Compound  Symmetry  System  observed  Functional  Remark  Result
Te₂O₂SeS  No. 6  (001) in-plane biaxial strain of +2%, no out-of-plane cell relaxation  -  CAM-B3LYP  -  theoretical direct band gap 4.947 eV; median photon energy of the optical transitions 7.841 eV
C2N2S2Se  Pnma  +3.6% biaxial strain in the (001) plane, other dimensions held  -  HISS  -  theoretical direct band gap 4.006 eV; direction-averaged hole mass mh (harmonic mean) 2.396 m_0
SnLa₂SrO₆  No. 148  at the lattice parameters of CaLa₂SnO₆  -  PBEsol  -  theoretical direct band gap 4.696 eV
Au2AlGaS4  I222  -  -  r2SCAN0  -  theoretical direct band gap 2.847 eV
Mg2Cd5S5Se2  Cm  -  -  HSE06  -  theoretical direct band gap 2.242 eV; median photon energy of the optical transitions 6.818 eV
GeSi₅  No. 164  -  -  HSE06@PBE  -  theoretical direct band gap 1.744 eV
8H-ZnS  -  -  band gap 3.83 eV (8H)  PBEsol  -  theoretical direct band gap 2.104 eV
YbSbO₄  No. 141  -  -  DD-r2SCANH  4f levels left out  theoretical direct band gap 5.314 eV
W₄Se₅O₃  No. 8  -  -  HSEsol  -  theoretical direct band gap 1.643 eV
CO2-III  Cmce  +2.25% biaxial strain in the (010) plane  -  DD-RSH-CAM  -  theoretical direct band gap 12.95 eV
Mg₂HgS₃  No. 156  -  -  HSE06  -  theoretical direct band gap 2.094 eV
Cd2Zn2Se3Te  C2  +0.5% biaxial strain in the (001) plane  -  r2SCAN+D3(BJ)  -  theoretical direct band gap 1.210 eV
Ge2MgSSe2  P-3m1  -  -  SCAN+rVV10  -  theoretical direct band gap 0.627 eV
InZnCuSe₃  No. 8  -  -  HSE06  -  theoretical direct band gap 0.987 eV
AsS  No. 164  -  -  evGW@r2SCAN  doubtful  theoretical direct band gap 0.450 eV
TiCa₂O₄  No. 139  -  -  HSE06  -  theoretical direct band gap 3.798 eV; direction-averaged hole mass mh (harmonic mean) 1.317 m_0